Computed values

| Compound | System | Theory | Remark | I 3d5/2 binding energy shift relative to I bonded to Hf in gas-phase HfI4 [eV] |
|---|---|---|---|---|
| hydroxylated α-Al2O3(0001), with 15.3 bridging OH per nm² | I atom (bonded to Hf; accepting 2 H bonds from O; one of 4 alike) of intact adsorbed HfI4, coverage 0.73 per nm² | PBEsol ΔSCF on r²SCAN+rVV10 geometries | not checked against measurements | -3.35 |